{"formula": "boron nitride", "sg": "P-6m2", "xc": "non-SCC DFTB+LJ (tight binding)", "remark": "doubtful: it includes the strain energy of another functional's geometry", "ΔE relative to P63/mmc [meV/atom]": 5.54}